When W2Mn3Si (P63/mmc) (-1.2% uniaxial strain along [0001]) is calculated with SCAN, the net spin moment is 0.8 μB/atom. Measurements on unstrained BaFe2S4 (β, I4/m) find a = 7.678, c = 5.292 Å. We ran GGA-PBE on barium monoferrite (BaFe2S4) (I4/m) (-1% uniaxial strain along [100]) and found that its unit cell dimension c is 5.216 Å, its mass per unit volume is 4.007 g cm⁻³, its mean distance to the closest neighbouring atom is 2.362 Å, its distance from sulfur to the closest atom in its first coordination shell is 2.202 Å, its distance from sulfur to the furthest atom in its first coordination sphere is 2.205 Å and its mean transverse normal strain is 0.342 %. When MnBr2 (C2/m) (+3% shear strain between [010] and [001]) is calculated with GGA-PBE (remark: doubtful: it includes the strain energy of another functional's geometry), the E(ε) − E(0) is 0.503 meV atom⁻¹. We ran rev-vdW-DF2 on Sn<sub>3</sub>CdO<sub>4</sub> (P3m1, trigonal) and found that its CBM effective mass is 0.41 m₀. We ran GGA-PBE on Co<sub>2</sub>MoVP<sub>4</sub> (P-6m2, hexagonal) and found that its formation energy per atom is -0.6 eV atom⁻¹. We ran GGA-PBE on In<sub>2</sub>Ga<sub>3</sub>AlN<sub>6</sub> (P3m1, trigonal) (+1.6% biaxial strain in the (11-20) plane) and found that its lattice constant a is 3.350 Å, its unit cell dimension c is 16.57 Å, its mass per unit volume is 5.742 g cm⁻³, its mean distance to the closest neighbouring atom is 1.997 Å, its distance from nitrogen to the closest atom in its first coordination shell is 1.916 Å and its distance from nitrogen to the furthest atom in its first coordination sphere is 2.226 Å. We ran r²SCAN on Mg2GeO4 (P-3m1) (+0.5% biaxial strain in the (0001) plane) and found that its hole effective mass (harmonic mean over directions) is 4.414 m₀. When ordered Ba0.5Sr0.5HfO3 (P4/mmm, #123) (-1.5% isotropic strain within the (001) plane) is calculated with GGA-PBEsol, the lattice constant a is 5.759 Å, the unit cell dimension c is 4.161 Å, the mass per unit volume is 8.156 g cm⁻³, the mean distance to the closest neighbouring atom is 2.214 Å, the distance from strontium to the closest atom in its first coordination shell is 2.880 Å and the distance from strontium to the furthest atom in its first coordination sphere is 2.894 Å.